r2SCAN gives mode I cleavage on (111) in NiGa [No. 221] (interlayer spacing 0.83 Å at the cut, Ga termination on one face and Ni on the other) a traction (at a rigid opening of 0.15 Å) of 12.4 GPa, a traction (at a rigid opening of 0.3 Å) of 18.2 GPa, a traction (at a rigid opening of 0.45 Å) of 20.7 GPa, a traction (at a rigid opening of 0.55 Å) of 21.1 GPa, a traction (at a rigid opening of 0.6 Å) of 21.0 GPa and a traction (at a rigid opening of 0.8 Å) of 20.4 GPa.